With r²SCAN, we obtain for Y4NiCu3Si4 [Pm, no. 6] a bandwidth of hyperbolic dispersion of 0.00 eV, a chroma C* of 3, a CIE 1976 lightness (L*) of 75, an a* (redness/greenness) of 2, a CIE b* of 3 and a minimum plasma energy over polarizations of 1.76 eV.
Calculations on Ni2BeZn2 [I4/mmm, no. 139] (element: Be) with a learned potential, harmonic, on a structure that the potential relaxed and DFT didn't yield a lowest Γ-point optical phonon frequency from a machine-learned potential (negative if imaginary) of 95 cm⁻¹, a maximum phonon frequency at Γ from a machine-learned interatomic potential (no NAC) of 479 cm⁻¹, a phonon ω_min over cell-doubling q (ML potential, < 0 if imaginary) of 50 cm⁻¹, an imaginary soft-mode frequency from an ML potential (most negative value, 0 if none) of 0 cm⁻¹, a highest phonon frequency from a machine-learned interatomic potential of 480 cm⁻¹ and a first moment of the normalised phonon DOS from a machine-learned potential of 230 cm⁻¹.